Q: What does rev-vdW-DF2//r²SCAN+rVV10 give for the removal of one surface atom as GeO(g) on Cl-capped Ge(111) (Cl:Ge = 1:1 in the top layer) carrying 7.2 adsorbed O per nm² (1.25 nm² slab cell) (remark: not checked against measurements; a rebuilt layer, which a real surface needn't reach; an upper bound)?
A: The ΔE$_{rem}$ (minimum over sites found, any ligands supplied by the surface) is 2.97 eV.

Task: estimate the rev-vdW-DF2//r²SCAN+rVV10 result for the removal of one surface atom as SiI(g) on I/Si(111), coverage 5.2 I nm⁻², adsorbed on the clean 2×2 adatom/rest-atom reconstruction (1.53 nm² slab cell) (remark: not checked against measurements; a rebuilt layer, which a real surface needn't reach; an upper bound).
Answer: ΔE$_{rem}$ (minimum over sites found, any ligands supplied by the surface) 3.80 eV

Task: estimate the HSE06//r²SCAN+rVV10 result for the removal of one surface atom as Si(g) on initially clean, unterminated 4H-SiC(11$\bar{2}$0) after adsorbing 0.9 nm⁻² of S (1.07 nm² slab cell) (remark: not checked against measurements; an upper bound).
Answer: ΔE$_{rem}$ (minimum over sites found, any ligands supplied by the surface) 7.93 eV

Task: estimate the r²SCAN+rVV10 result for the removal of one surface atom as Pd(g) on Br-covered Pd(111) at a coverage of 3.8 Br atoms/nm², starting from the clean surface (0.79 nm² slab cell) (remark: not checked against measurements; an upper bound; its electronic state is in doubt; r2SCAN+rVV10's magnetism here may be an artefact).
Answer: ΔE$_{rem}$ (minimum over sites found, any ligands supplied by the surface) 5.27 eV